CsPbDyI6 (P312)
functional: r2SCAN+rVV10
formation enthalpy: -1.3 eV per atom

K3Na2InO4 (P21/c)
functional: r²SCAN
stiffness matrix element C46: -0.1 GPa